Compound & Case & Theory & Nearest-neighbour distance d$_{NN}$ of C (neighbour: Ga), charge +1 [Å] & Nearest-neighbour distance d$_{NN}$ of C (neighbour: As), charge 0 [Å] & Nearest-neighbour distance d$_{NN}$ of C (neighbour: As), charge -1 [Å] \\
\hline
gallium arsenide & C interstitial defect & HSE06 hybrid DFT & 1.90 & 1.83 & 1.87 \\